Simulation summary

- zinc-blende GaP (F-43m), Mg on Ga's site next to Zn on Ga's site, charge -1, spin 1/2, about Cs symmetry, nucleus: P with 3 Ga at 2.33 to 2.35 Å and 1 Mg at 2.48 Å, 4.05 Å from the atom with the most spin: DD-PBE0 on HSE06 geometries (remark: probably depends on the cell's size; the isotropic part lacks core polarization) isotropic component of the phosphorus-31 hyperfine tensor 19.5 MHz, dipolar ³¹P hyperfine coupling T (A∥ = A_iso + 2T) 20.0 MHz
- zinc-blende InP, indium-on-phosphorus antisite defect, charge +1, spin 3/2, about Td symmetry, nucleus: P with 4 In at 2.54 to 2.56 Å, 4.24 Å from the atom with the most spin, mean of 12 alike: DD-PBE0 on HSE06 geometries (remark: the isotropic part lacks core polarization) isotropic component of the phosphorus-31 hyperfine tensor 19.5 MHz, dipolar ³¹P hyperfine coupling T (A∥ = A_iso + 2T) 7.48 MHz
- 4H-SiC (P6₃mc), phosphorus-on-carbon substitution neighboring a chlorine-on-carbon substitution, 4H polytype, charge -1, spin 1/2, on the hexagonal site of C and the quasi-cubic site of C, about C1 symmetry, nucleus: P with 4 Si at 2.10 to 2.15 Å, part of the defect, 4.85 Å from the atom with the most spin: r²SCAN on HSE06 geometries (remark: probably depends on the cell's size; the isotropic part lacks core polarization) isotropic component of the phosphorus-31 hyperfine tensor -1.02 MHz, dipolar ³¹P hyperfine coupling T (A∥ = A_iso + 2T) 0.10 MHz